First-principles data

formula; symmetry; functional; result
SrCo2Al9; P6/mmm; r2SCAN meta-GGA; phonon-limited resistivity at 300 K along the best direction in r2SCAN 8.10 μΩ cm
LaNiSi3; I4mm; r2SCAN meta-GGA; "phonon-limited resistivity at 300 K along the best direction in r2SCAN 11.37 μΩ cm; ratio of the highest to the lowest resistivity by direction in r2SCAN 3.86; phonon-limited resistivity at 77 K by Ziman's formula in r2SCAN 1.70 μΩ cm; rise of the phonon-limited resistivity with temperature at 300 K in r2SCAN 0.392 % per K; Drude lifetime of the electrons at 300 K in r2SCAN 15.7 fs; plasma energy in r2SCAN 4.55 eV"
ScRu2Sn; Fm-3m; r2SCAN meta-GGA; "phonon-limited resistivity at 300 K along the best direction in r2SCAN 31.88 μΩ cm; ratio of the highest to the lowest resistivity by direction in r2SCAN 1; phonon-limited resistivity at 77 K by Ziman's formula in r2SCAN 4.54 μΩ cm; rise of the phonon-limited resistivity with temperature at 300 K in r2SCAN 0.367 % per K; Drude lifetime of the electrons at 300 K in r2SCAN 10.2 fs; plasma energy in r2SCAN 3.88 eV"
ThBeGe; P63/mmc; r2SCAN meta-GGA; "phonon-limited resistivity at 300 K along the best direction in r2SCAN 12.51 μΩ cm; ratio of the highest to the lowest resistivity by direction in r2SCAN 1.31; phonon-limited resistivity at 77 K by Ziman's formula in r2SCAN 1.80 μΩ cm; rise of the phonon-limited resistivity with temperature at 300 K in r2SCAN 0.391 % per K; Drude lifetime of the electrons at 300 K in r2SCAN 36.4 fs; plasma energy in r2SCAN 3.15 eV"